DFT results

trigonal GdMg₃Mo₆O₁₅N [P3m1] | r2SCAN+U | mean atomic volume 11.6 Å³ per atom
ZnInBr3 [Pnma] | r2SCAN+rVV10 | calculated density 5.16 g/cc | energy above the lowest-energy combination of other phases 31 meV per atom | cohesive energy 2.63 eV per atom